crystal	space group	system	experimental value	method	remark	result
0.25 ML O(fcc)/Ir(111)-(2×2)	-	reacted SiH3(NiPr2) (split into C6H14NSi (on Ir and O), 2 × H (on Ir) and OH (with O from the slab, with no bond to the surface)), at a coverage of 0.98/nm²	-	r2SCAN on r2SCAN+rVV10 geometries	other products may be lower	work function (WF) of the surface with the adsorbed species 4.92 eV
Co	Fm-3m	v<sub>Co</sub> (q = 0), FM spin configuration	Co (fcc, Fm-3m): vacancy formation energy 1.25 eV (polycrystal, 833 to 1333 K, inferred from quenched-in internal friction, attribution to single vacancies uncertain, quenching)	r2SCAN on rescaled RPBE geometries	not checked against measurements; this functional tends to overestimate metals' moments	formation energy 1.7 eV
4H-SiC	P63mc	As on C's site, 4H polytype, hexagonal (h) C site, charge +1, no free-carrier scattering, 1e20 defects/cm³, averaged over directions	-	HSE06 (partly with r2SCAN force constants) + T-matrix and Boltzmann transport	the same calculation in r2SCAN missed its lab check on dopants that give free carriers; the defect's scattering is probably a little low	lattice contribution to thermal conductivity at 300 K including boundary scattering with L<sub>b</sub> = 20 nm 25.3 W/mK; lattice contribution to thermal conductivity at 300 K including boundary scattering with L<sub>b</sub> = 100 nm 53.4 W/mK; lattice contribution to thermal conductivity at 300 K including boundary scattering with L<sub>b</sub> = 1000 nm 92.8 W/mK
low-density amorphous structure of InGaZnO<sub>4</sub> at 5.24 grams per cubic centimetre	-	O atom (bonded to 2 Ga and 1 Zn at 1.83 to 1.96 Å), defect-free quenched configuration #2	-	r2SCAN with semicore states	such values missed their lab check; a learned potential made the glass	electric quadrupole coupling constant C_Q of the O-17 nucleus -4.46 MHz
Mo	Im-3m	free-standing 0.67 nm thick (110) film, 3 atomic layers, with 7.1 F atoms/nm² adsorbed in an ordered layer on the top face	-	PBEsol on rescaled r2SCAN geometries	this method missed its lab check on elements' work functions	electron work function W, mean of the top and bottom sides 5.01 eV
interface model of monoclinic HfO<sub>2</sub>(001) on a-SiO<sub>2</sub>	-	O atom (bonded to 4 Hf at 2.10 to 2.45 Å; 2.4 Å from the defect's centre; 2.5 Å into the monoclinic HfO2 from the interface) at an O vacancy (charge +1; spin moment 1 μB; 1.5 Å into the monoclinic HfO2 from the interface) in a stack	-	r2SCAN ΔSCF on HSE06 geometries	atoms' shifts narrowly missed their lab check; one small model of the interface; the mean of any spin-split line	O 1s BE shift vs. the same atom without the defect 0.51 eV
Cl_O defect in a-In-Ga-Zn-O with a cation ratio of In:Ga:Zn = 1:4:1	-	in place of an O atom that had three Ga neighbors at 1.88, 1.89 and 2.00 Å, Fermi level at the bottom of the conduction band, with 1/2 Cl<sub>2</sub> and 1/2 O<sub>2</sub> as references	-	DD-PBE0	a learned potential made the glass; not checked against measurements; one site in one model; may include the glass's own relaxation; includes a lasting rearrangement of the glass	E<sub>f</sub> (q = +1) 3.20 eV
MoO<sub>2</sub>Cl<sub>2</sub> on Si<sub>0.5</sub>Ge<sub>0.5</sub>(100)-(2×1):Cl, one Cl on every dimer atom	-	molecularly adsorbed at 0.82 per nm²	-	r2SCAN+rVV10	one random arrangement of the alloy; at best metastable, as a reacted form is lower in r2SCAN+rVV10	sum of the net atomic Bader charges over the adsorbate -0.03 e; vacuum level shift ΔE<sub>vac</sub> due to adsorption -0.11 eV
h-BN-like bulk Al<sub>0.67</sub>Sc<sub>0.33</sub>N (layers kept flat) with 4.17% cation-site Be and 4.17% anion-site O substitution	-	no applied stress, one SQS realization with cell contents Al<sub>30</sub>Sc<sub>16</sub>Be<sub>2</sub>N<sub>46</sub>O<sub>2</sub>	-	r2SCAN+rVV10	-	ECN(Al) 4.5; mean bond distance of Al to its bonded neighbours 1.967 Å; ECN(Sc) 4.8; mean bond distance of Sc to its bonded neighbours 2.105 Å; ECN(Be) 2.7; mean bond distance of Be to its bonded neighbours 1.777 Å
HfO<sub>4</sub>Zr	P-1	Al<sub>Hf</sub>, ordered alloy	-	r2SCAN with HSE06 band edges	this method missed its lab check	maximum stable charge state, q<sub>max</sub> 1 e; lowest stable charge state -1 e
gaseous HfBr⁻	-	triplet, anion of: hafnium monobromide	-	ωB97M-V//ωB97X-D3(BJ)	the singlet is spin-contaminated, so the true gap is probably about twice this	ΔE<sub>elec</sub>(singlet − triplet) 0.23 eV
N at the (10-13)[1-210] symmetric tilt grain boundary in hcp Ru	-	most stable site, one solute atom per 0.67 nm²	-	r²SCAN	-	nearest Ru neighbor distance of the N solute 1.92 Å; atoms-in-molecules (AIM) charge of the N solute atom -1.05 e; Voronoi atomic volume of segregated N 9.0 Å³
one Sb interstitial in FSG (SiOF) with 7% F	-	q = +2, E<sub>F</sub> = E<sub>g</sub>/2 above the VBM, average of the lowest-energy sites of all cells	-	DD-PBE0 on r2SCAN geometries	not checked against measurements; the glass is a bond-switching model	solution energy relative to a free Sb atom 1.70 eV
Al(CH<sub>3</sub>)<sub>2</sub>* + ScBr<sub>3</sub>* → Al(CH<sub>3</sub>)<sub>2</sub>Br* + ScBr<sub>2</sub>* on Al<sub>3</sub>Sc(111) (Al/Sc termination)	-	-	-	optB88-vdW//rev-vdW-DF2	this method puts whole depositions too far uphill	ΔE<sub>rxn</sub> (species adsorbed separately) 0.90 eV
polar orthorhombic Hf<sub>0.5</sub>Zr<sub>0.5</sub>O<sub>2</sub> (space group Pca2₁)	-	(001) film, ε<sub>xx</sub> = ε<sub>yy</sub> = +2%, single SQS cell (Hf<sub>16</sub>Zr<sub>16</sub>O<sub>64</sub>)	-	GGA-PBEsol	not checked against measurements	⟨ε^S⟩, static relative permittivity 26.8; film k value (static, out-of-plane, fixed strain) 26.7; mean optical dielectric constant 5.33; static dielectric tensor component ε<sub>11</sub> at fixed strain, with 1 along the long axis a 22.7; κ along b (static, fixed strain) 31.1; static dielectric constant along the polar c axis at fixed strain 26.7
Zr adatom on Al-terminated D023 Al3Zr(110)	-	unreconstructed, termination with the lowest surface energy	-	RPBE + transition-state theory with r2SCAN vibrations	the same calculation in r2SCAN missed its lab check on pure metals' adatoms; its lowest form is Zr on Al's site plus Al adatom; a lower path may exist	log10 D<sub>defect</sub> (cm²/s) at 300 °C, ⊥ [-110] -13.4; log10 of the surface mass-transport diffusivity δD (cm³/s) at 100 °C across [-110], stoichiometric crystal -46.0; log10 of the surface mass-transport diffusivity δD (cm³/s) at 300 °C across [-110], stoichiometric crystal -33.1; log10 of the surface mass-transport diffusivity δD (cm³/s) at 400 °C across [-110], stoichiometric crystal -29.5
Y adatom on free-standing graphene with a H-passivated six-atom pore (one ring missing), one H on each of the 6 rim atoms	-	adsorption minimum, periodically repeated 72-atom sheet	-	r2SCAN+rVV10	-	work function on the side with the atom 3.60 eV
HfF<sub>4</sub> (100) surface	-	reaction HfBr* + 3 F* → Hf vacancy + HfF3Br(g) at a top Hf atom (originally bonded to 6 F), simulation cell with a 1.52 nm² cross-section parallel to the surface	-	RPBE//r2SCAN+rVV10	not checked against measurements	ΔE<sub>des</sub> of the etch product 0.62 eV
gas-phase protolysis NiCp2 + HI → NiCpI + CpH	-	-	-	ωB97X-D3(BJ)	-	Ni–C interatomic distance for the bond that reacts in the first reactant 2.19 Å; Mayer bond order of the reacting Ni-C bond in the first reactant 1.87; first reactant's Hirshfeld charge on nickel 0.23 e; r(H-I) for the reacting bond of reactant 2 1.61 Å; Mayer bond order (MBO) of the reactive H–I bond in the second reactant 0.99
AlN	-	Hf<sub>Al</sub>–v<sub>Al</sub>, most stable configuration of each charge state	-	HSE	not checked against measurements	P<sub>min</sub> (q = -1, E<sub>F</sub> at VBM), lowest principal value of the elastic dipole tensor P<sub>ij</sub> (P > 0 for expansion) -4.3 eV; intermediate principal double-force moment of the defect (elastic dipole, positive = expansive), charge -1, Fermi level at the top of the valence band 22.5 eV; highest elastic dipole principal value for the defect with charge -1, Fermi level at the top of the valence band (expansion positive) 23.9 eV
gas-phase dissociative ionization e⁻ + InCl2(OMe) → InCl2⁺ + OCH3 + 2 e⁻	-	-	-	CCSD(T)//ωB97X-D3(BJ)	not checked against measurements	reaction threshold energy from thermochemistry at 0 K 11.11 eV
β-Si<sub>3</sub>N<sub>4</sub>(0001) with surface densities of 6.0 nm⁻² for NH<sub>2</sub> and 6.0 nm⁻² for NH	-	band of the N-H stretch of hydrogen-bonded NH bonded to two Si (mixed with the N-H stretch of weakly hydrogen-bonded NH bonded to two Si; one mode per cell) at the reacting site after the step Mo(CO)6 → Mo(CO)5* + CO, cell covering 1.5 square nanometres	-	GGA-PBEsol	such values missed their lab check in r2SCAN+rVV10; the product may have lower forms	ω<sub>harm</sub> 3249 cm-1
a shorted capacitor of polar (Pca21) Hf0.5Zr0.5O2 (001) between Mo(110) electrodes	-	8 cation planes thick, ordered alloy, bcc Mo strained to fit the film, abrupt single-domain model, polarization counted from cubic fluorite, with 1 O added for each outermost cation at its top interface, polarized toward the top interface, planes counted from the interface that the polarization points away from	-	r2SCAN+rVV10	not checked against measurements	polar cation–anion off-centring along the film normal in cation layer 8 0.27 Å
gas-phase dissociative electron attachment e⁻ + Sb(SiMe3) → Sb⁻ + SiMe3	-	-	-	B2GP-PLYP-D3(BJ)//ωB97X-D3(BJ)	not checked against measurements	reaction threshold energy from thermochemistry at 0 K 1.36 eV
diamond cubic Si	Fd-3m	In on Si's site next to Zn on Si's site, charge 0, spin 1/2, about Cs symmetry, nucleus: Si with 3 Si at 2.32 to 2.36 Å and 1 In at 2.54 Å, 4.56 Å from the atom with the most spin, mean of 2 alike	-	HSE	the cell is far too small for this state	Voronoi spin population of the atom 0.043 electrons; integrated s spin density inside the atomic PAW sphere 0.001 electrons; atomic p spin population ρ<sub>p</sub> (PAW sphere) 0.019 electrons; atomic d spin population ρ<sub>d</sub> (PAW sphere) 0.001 electrons
gas-phase reaction Al(CH3CH(CH3)O)(CH3)2 + cyclo[CH2SiH2CH2SiH2] → Al(CH2SiH2CH2SiH2CH3)(CH3CH(CH3)O)(CH3)	-	second reactant: a molecular model of a carbosilane ring of two Si; surface modeled: a low-k organosilicate	-	PBE0-D3(BJ)//ωB97X-D3(BJ)	not checked against measurements; the new group bends back onto the metal, which a surface may not allow	298 K reaction enthalpy -120.0 kJ/mol
bare monoclinic WO3(001)	-	ordered monolayer of the phosphonic acid C8H19O3P (R-PO(OH)2 → RPO3H* + H*, R = octyl, H* on a surface anion)	-	optB88-vdW on rev-vdW-DF2 geometries	this kind of calculation missed its lab check; at one density or more, protons moved, so the layer isn't quite the equation's product	most favorable packing density by energy per molecule (1.84 or 3.69) 1.84 molecules/nm²
Ca-Ge co-doped wurtzite AlN with 16.7% Ca and 16.7% Ge on the cation sites	-	no applied stress, one SQS realization with cell contents Al<sub>32</sub>Ca<sub>8</sub>Ge<sub>8</sub>N<sub>48</sub>	-	r2SCAN+rVV10	-	κ<sub>⊥</sub> (static, perpendicular to c, fixed strain) 9.20; static k value along c at fixed strain 10.47
an isolated pair of neutral Sb and La atoms	-	lowest electronic state found, relative to the separate atoms	-	scalar-relativistic PBE0	not checked against measurements	interaction energy ΔE<sub>int</sub> at 0.8 Å 772.8 eV; interaction energy ΔE<sub>int</sub> at 0.9 Å 492.4 eV; interaction energy ΔE<sub>int</sub> at 1 Å 319.0 eV; interaction energy ΔE<sub>int</sub> at 1.1 Å 212.6 eV; interaction energy ΔE<sub>int</sub> at 1.2 Å 145.7 eV; interaction energy ΔE<sub>int</sub> at 1.3 Å 101.5 eV
baddeleyite-type HfO<sub>2</sub>	-	F<sub>O</sub>–N<sub>O</sub>, charge -1, spin 1/2, on the O site with 4 Hf at a mean 2.20 Å and the O site with 3 Hf at a mean 2.08 Å, about C1 symmetry, nucleus: Hf with 7 O at 2.07 to 2.24 Å, 3.19 Å from the atom with the most spin	-	PBEsol on HSE06 geometries	-	Voronoi spin population of the atom 0.149 electrons
CH4 adsorbed on bare Ge(100), with buckled dimers (p(2×2))	-	coverage 0.78 per nm², intact	-	RPA@PBEsol//r2SCAN+rVV10	this method missed its lab check	adsorption energy E<sub>ads</sub> (negative = exothermic) -0.12 eV
the reaction MoCl4(g) + 8 SiH3Cl(g) → MoSi2(s) + 6 SiCl2(g) + 12 H2(g)	-	-	-	rev-vdW-DF2	this method missed its lab check, putting depositions too far uphill	ZPE-uncorrected reaction energy (electronic energies only) 3.51 eV; Gibbs free energy of reaction at 200 °C and 1 bar partial pressure of each gas -2.21 eV; Gibbs free energy of reaction at 300 °C and 1 bar partial pressure of each gas -3.27 eV; Gibbs free energy of reaction at 400 °C and 1 bar partial pressure of each gas -4.33 eV